First-principles data

compound, space group, functional, reflectance at 450 nm [%], reflectance at 550 nm [%], reflectance at 633 nm [%], reflectance at 650 nm [%]
hexagonal Mg4IrPdIn2, P-6m2, r²SCAN, 48, 53, 62, 61